Simulation summary

formula, symmetry, system, method, remark, result
Mg3H4O5, "P-3m1, trigonal", "ε_[1-100] = +1%, uniaxial", rev-vdW-DF2, -, computed E_gap 3.9 eV
NdGa, "Cmcm, orthorhombic", -, PBE, -, magnetic moment per atom 1.8 Bohr magnetons per atom
ZrMoO4F2, "Pmmm, orthorhombic", -, RPBE, -, cell volume per atom 16 Å^3/atom
VWN2, "Pmm2, orthorhombic", -, SevenNet-l3i5 (machine-learned potential), without LO-TO splitting, highest-frequency Γ mode without LO–TO splitting 634 cm^-1
InGaAl2O6, "Cm, monoclinic", -, MACE-MPA-0 (machine-learned potential), -, compression modulus 152 GPa
NbMo, "Cmmm, orthorhombic", -, MACE-MPA-0 (machine-learned potential), -, cell volume per atom 17 Å^3/atom
Mn3PtNi2Sb3, P3m1, -3% biaxial strain in the (0001) plane, r2SCAN, -, computed E_gap 0.0 eV
Li4Mn2O5, "Fddd, orthorhombic", -, PBE+U, -, lattice constant a 5.649 Å; length of lattice vector b 8.907 Å; c-axis lattice parameter 17.58 Å